With harmonic transition-state theory on optB88-vdW//rev-vdW-DF2, we obtain for the dissociation of Ir(acac)3* into Ir(acac)2* and acac* on Ir(111) with 11.2 preadsorbed Al atoms per nm² (1.61 nm² cell, acac: acetylacetonate) (remark: the same calculation in rev-vdW-DF2 missed its lab check on clean surfaces' barriers; the surface itself rearranges; the layer rearranges into a higher form than its reference, and a lower one may exist; the search may have missed a lower arrangement of the layer; DFT didn't follow the whole path; may be too fast, as any rise to the separated fragments isn't counted) a log10(k_1/s⁻¹), forward step, T = 200 °C of 9.1, a log10(k_1/s⁻¹), forward step, T = 300 °C of 9.8, a log10(k_1/s⁻¹), forward step, T = 400 °C of 10.4 and a log₁₀ of the surface reaction probability per collision from the gas phase at 300 °C of 0.0.